First-principles data

Formula  Symmetry  Theory  Result
TiRuRh6  P4/mmm  DFT (r2SCAN)  Fermi-level DOS projected onto Ti 3d orbitals (per eV per Ti atom) 0.47; Fermi-level DOS projected onto Ru 4d orbitals (per eV per Ru atom) 1.21; Fermi-level DOS projected onto Rh 4d orbitals (per eV per Rh atom) 0.73
Eu2(SO4)3  R-3c  DFT (r2SCAN)  in-plane (ab) hole effective mass 11 m_0; effective mass of holes in the c direction 8.8 m_0
Cr2W3V4  C2/m  DFT (r2SCAN)  mean atoms-in-molecules (AIM) charge on V 0.62 e; mean atoms-in-molecules (AIM) charge on W -0.78 e; mean atoms-in-molecules (AIM) charge on Cr -0.07 e
W2Ti4C3As3  C2/c  DFT (r2SCAN)  electronic density of states at the Fermi level N(E_F) 0.30 per eV per atom